Simulation summary

| Compound | Symmetry | Case | Theory | Remark | Result | experimental value |
|---|---|---|---|---|---|---|
| MoAl4 | Cm | - | isotropic Eliashberg theory in r2SCAN | - | isotropic Eliashberg T_c (r2SCAN, SOC-corrected where applicable) 0.6 K | - |
| In2SiO5 | C2/c | - | PBE0 | - | clamped-ion dielectric permittivity ε(∞) 3.34; lowest zone-center optical phonon frequency 79 cm-1; maximum phonon frequency ω_max at Γ (with NAC) 1032 cm-1 | - |
| Lu2Pt2O7 | Fd-3m | - | r2SCANh | - | static dielectric constant κ 14 | - |
| TmRuZn | Imma | - | r2SCAN | - | calculated density 10.73 g/cm³; decomposition energy (negative if stable) -6 meV per atom; density of states at the Fermi energy 0.60 per eV per atom | - |
| ZrSeS | P3m1 | - | r2SCAN+rVV10 | - | κ_ph,a (300 K, r2SCAN BTE) 12.62 W/(m·K); κ_L along b at 300 K (r2SCAN, phonon BTE) 12.62 W/(m·K); lattice thermal conductivity along [001] at 300 K obtained by solving the BTE with r2SCAN force constants 3.13 W/(m·K); phonon mean-free-path at a normalised accumulated thermal conductivity of 0.5 at 300 K (Peierls–Boltzmann equation, r²SCAN) 66.6 nm; directionally averaged lattice thermal conductivity κ_l at 300 K for a monoisotopic composition (Peierls–Boltzmann equation, r2SCAN) 9.65 W/(m·K); fractional four-phonon contribution to the inverse lifetime of heat-carrying phonons at 300 K from Boltzmann transport theory at the r2SCAN level 7.0 % | - |
| Sr2P2S6 | P21/c | - | r2SCAN | - | calculated density 2.94 g/cm³; decomposition energy (negative if stable) -63 meV per atom; atomisation energy per atom 4.13 eV per atom | - |
| InGeTe | R-3m | - | HSE06 | - | heat of formation -0.3 eV per atom | - |
| Mg2Cu3Zn | P63/mmc | - | r2SCAN | - | heat of formation -0.2 eV per atom | - |
| Gd3GaO | Pnma | temperature: 300 | Boltzmann equation in r2SCAN | - | mean phonon Γ/ω at 300 K (r2SCAN BTE) 2.35 %; off-diagonal share of the lattice thermal conductivity at 300 K from r2SCAN Boltzmann transport 7.75 % | - |
| Co2Ge3O8 | Pmn21 | - | r2SCAN+U | - | bulk modulus K 172 GPa | - |
| LaAuSb2 | P4/nmm | - | r2SCAN | - | heat of formation -0.9 eV per atom | - |
| rhombohedral beta-CuSCN | - | - | r2SCAN+rVV10 | - | calculated density 3.04 g/cm³; decomposition energy (negative if stable) 302 meV per atom; atomisation energy per atom 4.78 eV per atom | CuSCN (phase not stated): density 2.85 g/cm³ (288 to 298 K) |
| CuGa3P2Se2 | Cmm2 | - | HSE06 | - | calculated band gap E_g 1.2 eV | - |
| MnRhSi | Pnma | - | r2SCAN | - | heat of formation -0.7 eV per atom | - |
| CaMgPb | Pnma | - | r2SCAN+rVV10 | - | calculated density 5.49 g/cm³; atomisation energy per atom 2.95 eV per atom; density of states at the Fermi energy 0.045 per eV per atom | - |
| Cd4TeSe2S | I-42m | (102)-oriented surface | r2SCAN+rVV10 | - | ionization potential 5.9 eV | - |
| Hf3RhO | Cmcm | - | HSE06 | - | calculated band gap E_g 0.0 eV | - |
| Mn8Co | I4/mmm | - | r2SCAN+rVV10 | - | maximum local magnetic moment 3.75 μ_B; magnetic polarization J 0.00 T; spin polarization ratio at the Fermi energy (absolute value) 0.00 % | - |
| Mg2CdS3 | Cmc21 | - | r2SCAN, for one domain at 0 K | - | absolute c-axis piezoelectric strain coefficient d_33 10.5 pC/N | - |
| Ag2Ga2SeS3 | C2 | - | AMSET without the carriers' screening of phonons (r2SCAN's bands fitted to HSE06's, with spin-orbit coupling) | - | relative contribution of polar optical phonons to electron scattering in the pure crystal at 600 K 90 %; thermoelectric power factor (PF) anisotropy ratio, best/worst axis, with electron doping optimised for the best axis (AMSET, T = 600 K) 1.1; AMSET power factor at 600 K and optimal electron doping along the most favourable axis 4.7 μW/(cm K²); AMSET n-type conductivity at 600 K for n = 10¹⁹ cm⁻³ 130 S/cm; μ_n from AMSET at 600 K and 10¹⁹ electrons/cm³ 81 cm²/Vs | - |
| Ca3Al | Pm-3m | - | r2SCAN, from the Fermi surface | - | average Drude plasma frequency 2.83 eV | - |
| trirutile CoSb2O6 | - | - | r2SCAN | - | net magnetization 0.0 μB per atom | - |
| double perovskite Sr2CuTeO6 | - | - | HSE06 | with a line 82% as strong at 375 cm⁻¹ | position of the strongest IR peak (HSE06) 669 cm-1 | - |
| SiSe | R3m | - | r2SCAN+D4 | - | heat of formation 0.1 eV per atom | - |